{"compound": "amorphous ternary oxide containing indium and gallium in a mole ratio of 1 to 5", "system": "O atom (bonded to 2 Ga; 3.20 Å from the defect) at an O vacancy holding two H (charge 0; as two H on metals; the missing O was bonded to 3 Ga; nearest metals Ga at 1.9 Å, Ga at 1.9 Å, Ga at 2.1 Å, Ga at 3.1 Å and Ga at 3.6 Å)", "method": "r2SCAN", "remark": "not checked against measurements; a learned potential made the glass; with the core hole its sign may differ", "initial-state contribution to the O 1s binding energy shift from the average over O atoms in the defect-free film [eV]": -0.28, "initial-state O 1s core-level binding energy shift relative to the same atom in the defect-free structure [eV]": 0.12}
{"compound": "amorphous ternary oxide containing indium and zinc in a mole ratio of 2 to 1", "system": "O atom (bonded to 2 In and 2 Zn; 1.74 Å from the defect) at interstitial H (charge +1; as a hydroxyl; nearest metals Zn at 2.3 Å, In at 2.6 Å, In at 2.7 Å, In at 2.7 Å and In at 2.8 Å)", "method": "r2SCAN", "remark": "not checked against measurements; a learned potential made the glass; the structure isn't a minimum in HSE06; without the cell's charged background, about 0.2 eV higher per unit of positive charge; with the core hole its sign may differ", "initial-state contribution to the O 1s binding energy shift from the average over O atoms in the defect-free film [eV]": 0.36, "initial-state O 1s core-level binding energy shift relative to the same atom in the defect-free structure [eV]": 0.16}
{"compound": "amorphous ternary oxide containing indium and zinc in a mole ratio of 1 to 2", "system": "O atom (bonded to 1 In and 3 Zn; 3.44 Å from the defect) at an O vacancy holding two H (charge +2; as one H on metal and a hydroxyl; the missing O was bonded to 2 In and 2 Zn; nearest metals Zn at 1.9 Å, In at 2.4 Å, Zn at 2.7 Å, In at 2.7 Å and Zn at 3.1 Å)", "method": "r2SCAN", "remark": "not checked against measurements; a learned potential made the glass; without the cell's charged background, about 0.2 eV higher per unit of positive charge; with the core hole its sign may differ", "initial-state contribution to the O 1s binding energy shift from the average over O atoms in the defect-free film [eV]": 0.19, "initial-state O 1s core-level binding energy shift relative to the same atom in the defect-free structure [eV]": -0.07}
{"compound": "amorphous ternary oxide containing indium and gallium in a mole ratio of 3 to 1", "system": "O atom (bonded to 4 In; 2.77 Å from the defect) (the lower in shift of 2 such) at an O vacancy holding two H (charge +2; as one H on metal and a hydroxyl; the missing O was bonded to 3 In and 1 Ga; nearest metals In at 2.1 Å, Ga at 2.2 Å, In at 2.2 Å, In at 2.5 Å and In at 3.4 Å)", "method": "r2SCAN", "remark": "not checked against measurements; a learned potential made the glass; without the cell's charged background, about 0.2 eV higher per unit of positive charge; with the core hole its sign may differ", "initial-state contribution to the O 1s binding energy shift from the average over O atoms in the defect-free film [eV]": 0.11, "initial-state O 1s core-level binding energy shift relative to the same atom in the defect-free structure [eV]": 0.41}